Simulation summary

| formula | symmetry | system | method | remark | result |
|---|---|---|---|---|---|
| Ba2AuAl2 | R-3m | - | optB88-vdW | doubtful | DOS within ~0.2 eV of EF 0.783 states/eV per atom |
| tetragonal CuCdOS | P4/nmm, No. 129 | - | hybrid DFT (HSE06) | doubtful: it relaxed to a cell whose proportions differ from the given one's by over 8% | DOS within ~0.2 eV of EF 0.155 states/eV per atom; polycrystalline shear modulus in the Voigt-Reuss-Hill approximation 18.04 GPa; VRH-averaged elastic modulus E 46.59 GPa; elastic modulus C11 201.5 GPa; elastic modulus C12 92.55 GPa; elastic modulus C13 0.81 GPa |
| tetragonal Ga6ZnCa | P4/mmm, No. 123 | - | DFT (PBEsol) | - | DOS within ~0.2 eV of EF 0.329 states/eV per atom |
| tetragonal CuPdHf | I4mm, No. 107 | - | optPBE-vdW | - | DOS within ~0.2 eV of EF 0.410 states/eV per atom; average electron speed at the Fermi level 4.903 10⁵ m/s |
| orthorhombic SnInAgTi | Pmmm, No. 47 | - | OFR2 | - | DOS within ~0.2 eV of EF 0.482 states/eV per atom; average electron speed at the Fermi level 4.583 10⁵ m/s |
| orthorhombic WZr2Ge2Si4 | C222, No. 21 | fixed Ta2WGe2Si4 cell | BEEF-vdW | - | DOS within ~0.2 eV of EF 0.234 states/eV per atom |
| tetragonal CuNiCaSi2 | I-4m2, No. 119 | - | hybrid DFT (HSE06) | - | DOS within ~0.2 eV of EF 0.361 states/eV per atom; polycrystalline shear modulus in the Voigt-Reuss-Hill approximation 58.19 GPa; VRH-averaged elastic modulus E 147.4 GPa; elastic modulus C11 191.8 GPa; elastic modulus C12 45.07 GPa; elastic modulus C13 74.24 GPa |
| rhombohedral Rh3IrYCa | R3m, No. 160 | - | hybrid DFT (HSE06) | - | DOS within ~0.2 eV of EF 0.584 states/eV per atom |